## bare buckled-dimer Ge(100)-p(2×2) + O (1.6 nm⁻²), recoil ejection of O from the surface, individual trajectory of oxygen recoiling perpendicularly outward from 0.10 Å below the slab's highest atom, initial kinetic energy 7.325 eV, 2 O–Ge bonds to the surface, 0 K, 1.28 nm² cell
r2SCAN molecular dynamics results
ΔE_pot(t = 5.93 fs): 1.51 eV
ΔE_pot(t = 13.09 fs): 3.88 eV
ΔE_pot(t = 22.77 fs): 5.14 eV
ΔE_pot(t = 34.34 fs): 5.48 eV
ΔE_pot(t = 47.28 fs): 5.73 eV
ΔE_pot(t = 63.71 fs): 5.86 eV

## zinc-blende cadmium(II) sulfide, Gd at the Cd position
DFT-HSE06 results
remark: a further charge may be stable; this method missed its lab check
maximum stable charge state, q_max: 1 e
minimum stable charge q_min: 0.00 e

## In-Ga-O in the amorphous phase (In:Ga at. ratio 1:1), In atom (with a share of the trapped electrons; neighbours O at 2.14, 2.23 and 2.24 Å; nearest metal In at 2.93 Å; 2.0 Å from the defect) at an O vacancy with one H 3.7 Å away (charge -1; as H on metal; the missing O was bonded to 1 In and 2 Ga; the metals nearest to the vacant site are In at 1.5 Å, In at 2.0 Å, In at 2.4 Å, In at 3.3 Å and Ga at 3.3 Å)
DFT-r2SCAN results
remark: a learned potential made the glass; it may ionize in a larger cell; metals trap two of the electrons, and in HSE06 such forms are almost never as stable as charge +1
number of s electrons gained within the atom's sphere on introducing the defect: 0.22

## interstitial O in amorphous In-Ga-Zn oxide (In:Ga:Zn = 3:2:1), at a site where it rests at charge 0 as a peroxide ion, with O bonded to In at 2.28 Å, In at 2.43 Å, In at 2.49 Å, and O bonded to In at 2.14 Å, In at 2.20 Å, In at 2.43 Å
DFT-r2SCAN results
remark: a learned potential made the glass; not checked against measurements, and a related check on crystals missed; a single hole may be bound too weakly; one site in one model; a lower form of another sort isn't counted
trap depth E_c − E_t (0/-1): 0.77 eV
trap level E_t − E_v (0/-1): 0.57 eV

## α-In2Se3-type monolayer GaInTe3 (Te-Ga-Te-In-Te, bottom to top), relative to the polar form with its fourfold metal at the bottom, AbCaB form (both metals sixfold, middle anion centred), own relaxed lattice
r2SCAN+rVV10 results
remark: not checked against measurements; the gap closes away from the polar form, so it's sensitive to the k-mesh
energy difference ΔE with respect to the polar phase: 420.97 meV per 5-atom cell

## bixbyite scandium(III) oxide, Al at the Sc position, Sc site with O coordination number 6 and average bond distance 2.12 Å, supercell moment 1 μB for charge +1, 0 μB for charge 0, metastable atomic arrangement for charge 0
DD-r2SCAN results
remark: such values missed their lab check
classical (Franck-Condon) emission energy for radiative electron capture at charge +1: 3.93 eV
vertical excitation energy from the VBM to the defect level, initial charge state +1: 2.79 eV

## θ-aluminium oxide (C2/m), complex of F at the O position and F at the O position, charge state +1, total spin 1/2, O sites with CN = 3 (avg. O–Al 1.83 Å) and CN = 3 (avg. 1.79 Å), point group ≈ C1
DFT-HSE06 results
remark: this charge is never the stable one
sum of Al atomic spin populations: 0.59 electrons
sum of F atomic spin populations: 0.17 electrons
sum of O atomic spin populations: 0.23 electrons

## amorphous Ga-Zn oxide (Ga:Zn = 1:1), O atom (bonded to 2 Ga and 1 Zn at 1.88 to 1.94 Å), defect-free, quenched sample 5
DFT-r2SCAN results
remark: such values missed their lab check; a learned potential made the glass
¹⁷O quadrupole coupling constant (C_Q): 4.90 MHz
η (EFG): 0.29

## bare Co(0001), C atom (in C5MoO5; bonded to O and Mo, and to 2 Co of the surface) of the adsorbed product of the step Mo(CO)6 → Mo(CO)5* + CO*, coverage 1.19 per nm²
RPBE ΔSCF on r2SCAN+rVV10 geometries results
remark: its lab check passed, but had no case like this; the product may have lower forms
C 1s core-level binding energy relative to E_F (calibrated against one experimental peak): 285.42 eV

## aluminium nitride, Ta at the Al position, total magnetization (μB): 1 for q = +1, 2 for q = 0
DD-r2SCAN results
remark: the carrier changes its orbital on the way; such barriers missed their lab check, and real ones can be far lower
classical thermal barrier for electron capture from the 1D configuration-coordinate model, starting charge state +1: 0.68 eV
Marcus barrier for conduction-band electron capture by the +1 charge state: 0.54 eV

## CrF3(s) (R-3c), etch reaction CrF3(s) + 2 CH4(g) → CrF(CH3)2(g) + 2 HF(g)
HSE06-D3(BJ)//r2SCAN+rVV10 results
remark: only r2SCAN+rVV10 has a lab check's verdict
overall reaction energy, normalised to the number of atoms removed: 6.39 eV

## magnesia, complex of B at the Mg position and N at the O position, -1 charge state, S = 1/2, symmetry close to Cs
DD-PBE0 on HSE06 geometries results
remark: this charge is never the stable one
sum of B atomic spin populations: 0.68 electrons
sum of Mg atomic spin populations: 0.04 electrons
sum of N atomic spin populations: 0.05 electrons
sum of O atomic spin populations: 0.24 electrons